Calculated properties

β-Si3N4(0001) with 6.0 Si-H and 6.0 NH per nm², surface Si atom (bonded to 3 N, and to O of the adsorbate; 0.2 Å below the adsorbate-free surface's top heavy atom) beside reacted O2 (turned into HO2 (with H from the slab, on Si)), areal coverage of 0.67 per square nanometer
functional: r2SCAN on r2SCAN+rVV10 geometries
remark: other products may be lower
ground-state partial charge on Si from Bader analysis: 3.11 e
Bader charge on core-ionised Si, counting the hole's positive charge: 3.14 e